Computed values

Q: What does r²SCAN give for Ca5Ga6O14 (space group Cmc2_1)?
A: The one-dimensional r.m.s. amplitude of vibration of calcium atoms at 0 K is 0.050 angstrom, the one-dimensional r.m.s. amplitude of vibration of gallium atoms at 0 K is 0.038 angstrom and the one-dimensional r.m.s. amplitude of vibration of oxygen atoms at 0 K is 0.059 angstrom.

Q: What does r²SCAN give for Cu3TaTeS3 (space group R3m)?
A: The one-dimensional r.m.s. amplitude of vibration of copper atoms at 0 K is 0.051 angstrom, the one-dimensional r.m.s. amplitude of vibration of tantalum atoms at 0 K is 0.030 angstrom, the one-dimensional r.m.s. amplitude of vibration of tellurium atoms at 0 K is 0.038 angstrom and the one-dimensional r.m.s. amplitude of vibration of sulfur atoms at 0 K is 0.050 angstrom.

Q: What does r²SCAN give for Sr3CdPtO6 (space group R-3c)?
A: The one-dimensional r.m.s. amplitude of vibration of strontium atoms at 0 K is 0.039 angstrom, the one-dimensional r.m.s. amplitude of vibration of cadmium atoms at 0 K is 0.037 angstrom, the one-dimensional r.m.s. amplitude of vibration of platinum atoms at 0 K is 0.025 angstrom and the one-dimensional r.m.s. amplitude of vibration of oxygen atoms at 0 K is 0.057 angstrom.

Q: What does r²SCAN give for Ca4SiP4 (space group P4_2/nmc)?
A: The one-dimensional r.m.s. amplitude of vibration of calcium atoms at 0 K is 0.053 angstrom, the one-dimensional r.m.s. amplitude of vibration of silicon atoms at 0 K is 0.048 angstrom and the one-dimensional r.m.s. amplitude of vibration of phosphorus atoms at 0 K is 0.053 angstrom.

Task: estimate the r²SCAN result for MgPtO3 (space group R3c).
Answer: one-dimensional r.m.s. amplitude of vibration of magnesium atoms at 0 K 0.048 angstrom, one-dimensional r.m.s. amplitude of vibration of platinum atoms at 0 K 0.024 angstrom and one-dimensional r.m.s. amplitude of vibration of oxygen atoms at 0 K 0.050 angstrom

Q: What does r2SCAN+rVV10 give for CsGd2Ag3Te5 (space group Cmcm)?
A: The one-dimensional r.m.s. amplitude of vibration of cesium atoms at 0 K is 0.048 angstrom, the one-dimensional r.m.s. amplitude of vibration of silver atoms at 0 K is 0.050 angstrom, the one-dimensional r.m.s. amplitude of vibration of gadolinium atoms at 0 K is 0.039 angstrom and the one-dimensional r.m.s. amplitude of vibration of tellurium atoms at 0 K is 0.040 angstrom.

Q: What does r2SCAN+rVV10 give for SnS (space group P2_12_12_1)?
A: The one-dimensional r.m.s. amplitude of vibration of tin atoms at 0 K is 0.046 angstrom and the one-dimensional r.m.s. amplitude of vibration of sulfur atoms at 0 K is 0.057 angstrom.

Q: What does r²SCAN give for Na3ScCl6 (space group P2_1/c)?
A: The one-dimensional r.m.s. amplitude of vibration of sodium atoms at 0 K is 0.082 angstrom, the one-dimensional r.m.s. amplitude of vibration of scandium atoms at 0 K is 0.050 angstrom and the one-dimensional r.m.s. amplitude of vibration of chlorine atoms at 0 K is 0.066 angstrom.

Task: estimate the r²SCAN result for CuAl (space group Pmma).
Answer: one-dimensional r.m.s. amplitude of vibration of copper atoms at 0 K 0.045 angstrom and one-dimensional r.m.s. amplitude of vibration of aluminum atoms at 0 K 0.051 angstrom

Task: estimate the r2SCAN+U result for K6Na2MnW6O24·12H2O (space group R-3m).
Answer: one-dimensional r.m.s. amplitude of vibration of potassium atoms at 0 K 0.064 angstrom, one-dimensional r.m.s. amplitude of vibration of sodium atoms at 0 K 0.069 angstrom, one-dimensional r.m.s. amplitude of vibration of manganese atoms at 0 K 0.038 angstrom, one-dimensional r.m.s. amplitude of vibration of tungsten atoms at 0 K 0.033 angstrom, one-dimensional r.m.s. amplitude of vibration of oxygen atoms at 0 K 0.067 angstrom and one-dimensional r.m.s. amplitude of vibration of hydrogen atoms at 0 K 0.144 angstrom

Task: estimate the r2SCAN+rVV10 result for V2Te9 (space group C2/c).
Answer: one-dimensional r.m.s. amplitude of vibration of vanadium atoms at 0 K 0.044 angstrom and one-dimensional r.m.s. amplitude of vibration of tellurium atoms at 0 K 0.044 angstrom

Q: What does r2SCAN+rVV10 give for BaAgScTe3 (space group P2_1/m)?
A: The one-dimensional r.m.s. amplitude of vibration of silver atoms at 0 K is 0.048 angstrom, the one-dimensional r.m.s. amplitude of vibration of barium atoms at 0 K is 0.042 angstrom, the one-dimensional r.m.s. amplitude of vibration of scandium atoms at 0 K is 0.051 angstrom and the one-dimensional r.m.s. amplitude of vibration of tellurium atoms at 0 K is 0.040 angstrom.